{"formula": "Ga-Zn-O in the amorphous phase (Ga:Zn at. ratio 2:1)", "case": "Zn atom (bonded to 4 O; 3.46 Å from the defect) at interstitial H (charge -1; as H on metal; nearest metals Ga at 1.6 Å, Zn at 2.1 Å, Zn at 2.8 Å, Ga at 2.9 Å and Zn at 3.5 Å)", "xc": "r2SCAN", "remark": "such values missed their lab check; a learned potential made the glass; usually not the lowest form at this charge; includes a lasting rearrangement of the glass", "C_Q(⁶⁷Zn) [MHz]": -24.3, "EFG tensor asymmetry": 0.80}
{"formula": "amorphous Ga-Zn oxide (Ga:Zn = 1:5)", "case": "Zn atom (bonded to 4 O; 3.90 Å from the defect) at interstitial H (charge +1; as a hydroxyl; nearest metals Zn at 2.3 Å, Zn at 2.5 Å, Zn at 2.5 Å, Zn at 2.6 Å and Zn at 2.7 Å)", "xc": "LAK on r2SCAN geometries", "remark": "such values missed their lab check; a learned potential made the glass", "C_Q(⁶⁷Zn) [MHz]": 23.8}
{"formula": "amorphous mixed oxide of indium, gallium and zinc in the atomic proportions 1:4:1", "case": "Zn atom (bonded to 4 O at 1.97 to 2.11 Å), defect-free, quenched sample 8", "xc": "r2SCAN with semicore states", "remark": "such values missed their lab check; a learned potential made the glass", "C_Q(⁶⁷Zn) [MHz]": -23.0}
{"formula": "In-Zn-O in the amorphous phase (In:Zn at. ratio 1:5)", "case": "Zn atom (bonded to 4 O at 1.96 to 2.20 Å), defect-free, quenched sample 3", "xc": "LAK on r2SCAN geometries", "remark": "such values missed their lab check; a learned potential made the glass", "C_Q(⁶⁷Zn) [MHz]": 31.2}
{"formula": "amorphous In-Ga-Zn oxide (In:Ga:Zn = 1:1:4)", "case": "Zn atom (bonded to 4 O; 3.68 Å from the defect) at interstitial H (charge -1; as H on metal; nearest metals Zn at 1.6 Å, Zn at 1.8 Å, Zn at 2.7 Å, Zn at 3.0 Å and Ga at 3.1 Å)", "xc": "HSE06 on r2SCAN geometries", "remark": "such values missed their lab check; a learned potential made the glass; usually not the lowest form at this charge; the sign means little, as η is near 1", "C_Q(⁶⁷Zn) [MHz]": 19.2}
{"formula": "amorphous mixed oxide of indium, gallium and zinc in the atomic proportions 2:1:2", "case": "Zn atom (bonded to 4 O; 2.95 Å from the defect) at interstitial H (charge +1; as a hydroxyl; nearest metals Ga at 2.4 Å, Zn at 2.4 Å, Ga at 2.9 Å, Zn at 3.0 Å and In at 3.3 Å)", "xc": "HSE06 on r2SCAN geometries", "remark": "such values missed their lab check; a learned potential made the glass", "C_Q(⁶⁷Zn) [MHz]": 22.5}
{"formula": "amorphous mixed oxide of indium, gallium and zinc in the atomic proportions 2:1:1", "case": "Zn atom (bonded to 4 O; 3.95 Å from the defect) at an O vacancy with one H 3.7 Å away (charge -1; as H on metal; the missing O was bonded to 1 In, 1 Ga and 1 Zn; the metals nearest to the vacant site are In at 2.2 Å, In at 2.6 Å, Ga at 3.3 Å, Zn at 3.6 Å and Ga at 3.8 Å)", "xc": "LAK on r2SCAN geometries", "remark": "such values missed their lab check; a learned potential made the glass; it may ionize in a larger cell; metals trap two of the electrons, and in HSE06 such forms are almost never as stable as charge +1; includes a lasting rearrangement of the glass", "C_Q(⁶⁷Zn) [MHz]": 29.0}
{"formula": "amorphous mixed oxide of indium, gallium and zinc in the atomic proportions 2:1:3", "case": "Zn atom (bonded to 4 O; 3.79 Å from the defect) at an O vacancy (charge +2; the missing O was bonded to 3 In and 1 Zn; nearest metals In at 2.3 Å, In at 2.3 Å, In at 2.4 Å, Zn at 2.8 Å and Zn at 3.3 Å)", "xc": "r2SCAN", "remark": "such values missed their lab check; a learned potential made the glass", "C_Q(⁶⁷Zn) [MHz]": 19.1, "EFG tensor asymmetry": 0.60}
{"formula": "amorphous In-Ga-Zn oxide (In:Ga:Zn = 1:3:6)", "case": "Zn atom (bonded to 4 O at 1.93 to 2.03 Å), defect-free, quenched sample 6", "xc": "LAK on r2SCAN geometries", "remark": "such values missed their lab check; a learned potential made the glass", "C_Q(⁶⁷Zn) [MHz]": 26.9}
{"formula": "In-Zn-O in the amorphous phase (In:Zn at. ratio 2:1)", "case": "Zn atom (bonded to 4 O; 3.08 Å from the defect) at interstitial H (charge -1; as H on metal; nearest metals In at 1.8 Å, In at 2.0 Å, Zn at 2.9 Å, Zn at 3.1 Å and In at 3.4 Å)", "xc": "LAK on r2SCAN geometries", "remark": "such values missed their lab check; a learned potential made the glass; usually not the lowest form at this charge", "C_Q(⁶⁷Zn) [MHz]": 18.2}
{"formula": "Ga-Zn-O in the amorphous phase (Ga:Zn at. ratio 1:1)", "case": "Zn atom (bonded to 4 O; 3.97 Å from the defect) at an O vacancy holding one H (charge +1; as H on metal; the missing O was bonded to 2 Ga and 1 Zn; nearest metals Ga at 1.5 Å, Ga at 2.1 Å, Zn at 2.3 Å, Ga at 3.3 Å and Ga at 3.4 Å)", "xc": "LAK on r2SCAN geometries", "remark": "such values missed their lab check; a learned potential made the glass", "C_Q(⁶⁷Zn) [MHz]": -26.3}
{"formula": "amorphous In-Zn oxide (In:Zn = 1:2)", "case": "Zn atom (bonded to 4 O at 1.93 to 2.00 Å), defect-free, quenched sample 6", "xc": "LAK on r2SCAN geometries", "remark": "such values missed their lab check; a learned potential made the glass", "C_Q(⁶⁷Zn) [MHz]": -4.9}
{"formula": "amorphous InGaZnO4 cooled from the melt at 3 K/ps", "case": "Zn atom (bonded to 3 O; 2.45 Å from the defect) at interstitial H (charge -1; as a hydroxyl; nearest metals Zn at 2.5 Å, In at 2.5 Å, Zn at 2.5 Å, In at 2.6 Å and Zn at 2.6 Å)", "xc": "LAK on r2SCAN geometries", "remark": "such values missed their lab check; a learned potential made the glass; it may ionize in a larger cell; metals trap two of the electrons, and in HSE06 such forms are almost never as stable as charge +1; includes a lasting rearrangement of the glass", "C_Q(⁶⁷Zn) [MHz]": 20.6}
{"formula": "Ga-Zn-O in the amorphous phase (Ga:Zn at. ratio 5:1)", "case": "Zn atom (bonded to 4 O at 1.95 to 2.02 Å), defect-free, quenched sample 6", "xc": "r2SCAN with semicore states", "remark": "such values missed their lab check; a learned potential made the glass", "C_Q(⁶⁷Zn) [MHz]": -10.6}
{"formula": "In-Zn-O in the amorphous phase (In:Zn at. ratio 1:1)", "case": "Zn atom (bonded to 4 O at 1.89 to 2.00 Å), defect-free, quenched sample 7", "xc": "LAK on r2SCAN geometries", "remark": "such values missed their lab check; a learned potential made the glass", "C_Q(⁶⁷Zn) [MHz]": -22.1}
{"formula": "amorphous Ga-Zn oxide (Ga:Zn = 1:2)", "case": "Zn atom (bonded to 4 O; 3.46 Å from the defect) at an O vacancy (charge 0; the missing O was bonded to 1 Ga and 2 Zn; nearest metals Zn at 1.3 Å, Ga at 1.6 Å, Zn at 2.2 Å, Zn at 3.4 Å and Ga at 3.4 Å)", "xc": "r2SCAN", "remark": "such values missed their lab check; a learned potential made the glass", "C_Q(⁶⁷Zn) [MHz]": 23.1, "EFG tensor asymmetry": 0.65}
{"formula": "amorphous mixed oxide of indium, gallium and zinc in the atomic proportions 1:1:2", "case": "Zn atom (bonded to 4 O; to 5 O without the defect; 2.35 Å from the defect) at an O vacancy with one H 4.3 Å away (charge -1; as H on metal; the missing O was bonded to 2 In and 2 Zn; the metals nearest to the vacant site are In at 1.7 Å, Zn at 1.9 Å, Zn at 2.0 Å, Zn at 2.6 Å and Zn at 3.3 Å)", "xc": "HSE06 on r2SCAN geometries", "remark": "such values missed their lab check; a learned potential made the glass; it may ionize in a larger cell; metals trap two of the electrons, and in HSE06 such forms are almost never as stable as charge +1; includes a lasting rearrangement of the glass", "C_Q(⁶⁷Zn) [MHz]": 31.1}
{"formula": "amorphous mixed oxide of indium, gallium and zinc in the atomic proportions 1:2:1", "case": "Zn atom (bonded to 4 O; 3.70 Å from the defect) at interstitial H (charge -1; as H on metal; nearest metals Ga at 1.5 Å, Zn at 2.3 Å, Ga at 3.1 Å, Ga at 3.2 Å and Ga at 3.2 Å)", "xc": "r2SCAN", "remark": "such values missed their lab check; a learned potential made the glass; usually not the lowest form at this charge", "C_Q(⁶⁷Zn) [MHz]": 19.5, "EFG tensor asymmetry": 0.61}
{"formula": "In-Zn-O in the amorphous phase (In:Zn at. ratio 1:3)", "case": "Zn atom (bonded to 4 O at 1.98 to 2.05 Å) (the higher in coupling of 2 such), defect-free, quenched sample 7", "xc": "r2SCAN with semicore states", "remark": "such values missed their lab check; a learned potential made the glass", "C_Q(⁶⁷Zn) [MHz]": 32.1}